Computed values

Crystal, System, Theory, Remark, Result
clean (110) facet of W, "reaction MoO2Cl2 → MoO2Cl* + Cl* at a full inhibitor layer of butanethiol (bound by BuSH → C4H9S* + ½ H2; 6.1 per nm²), 1.48 nm² supercell, gas pressure 10 Pa", transition-state theory on optB88-vdW//r2SCAN+rVV10, "not checked against measurements; from a constrained structure, not a true saddle; the adsorbed precursor is ionized, so this holds only at about one per cell; the inhibitors move aside, over an unknown barrier; the top may be a constrained point on the way into the layer; with estimated vibrations", "log10 of the site-normalized net reaction rate in s⁻¹ at 250 °C, with competing channels neglected -20.6; log10 of the site-normalized net reaction rate in s⁻¹ at 400 °C, with competing channels neglected -16.1; log10 of the site-normalized net reaction rate in s⁻¹ at 550 °C, with competing channels neglected -13.2"
clean (0001) facet of Ru, "reaction Hf(NMe2)4 → Hf(NMe2)3* + NMe2* (Hf(NMe2)4 = tetrakis(dimethylamido)hafnium) at a full inhibitor layer of butylsilane (bound by SiH3(nBu) → SiC4H10* + H2; 6.3 per nm²), 1.57 nm² supercell, gas pressure 10 Pa", transition-state theory on optB88-vdW//r2SCAN+rVV10, "not checked against measurements; a surface atom is drawn up, over an unknown barrier; from a constrained structure, not a true saddle; its electronic state is in doubt; the final products' energy is unknown; the inhibitors move aside, over an unknown barrier; the reference layer relaxed to a lower form; with estimated vibrations", "log10 of the site-normalized net reaction rate in s⁻¹ at 150 °C, with competing channels neglected -80.0; log10 of the site-normalized net reaction rate in s⁻¹ at 250 °C, with competing channels neglected -66.0; log10 of the site-normalized net reaction rate in s⁻¹ at 350 °C, with competing channels neglected -56.5"